DFT results

AlNaGeSe4 [I-4, #82] was studied in r2SCAN+rVV10, where its density equals 3.83 g/cc, its E_compound − E_competing phases equals 24 meV per atom and its cohesive energy (E_coh) equals 3.63 eV/atom.
Within r2SCAN+U, ordered V2W0.5Mo1.5O11 [Cc, #9] is found to have a density of 4.34 g/cc and an E_compound − E_competing phases of 22 meV per atom.